r²SCAN on r²SCAN+rVV10 geometries run on clean Mo(110) surface, surface Mo atom (bonded to 10 Mo, and to Al of the adsorbate; 0.1 Å below the adsorbate-free surface's top heavy atom; one of 2 alike) beside reacted AlMe2(OiPr) (split into C4H10AlO (on Mo) and CH3 (on Mo)), 0.89 nm⁻² coverage (remark: other products may be lower) finished: Mo Bader charge (ground state) = -0.41 e, net Bader charge of the core-ionized molybdenum atom, core-hole charge included = -0.87 e, range (max − min) of Mo 3d5/2 shifts over like atoms in the initial-state approximation = 0.32 eV